Computed values

Within PBE, the magnesium vanadium nickel antimonide MgVNi$_{2}$Sb$_{2}$ (I$\bar{4}$2d, #122) is found to have a largest local moment of 1.36 μB, a net magnetization of 0.00 T, an unsigned degree of spin polarisation at E$_{F}$ of 0.0 % and an energy by which FM order is favored over the best competing order of -2 meV per magnetic atom.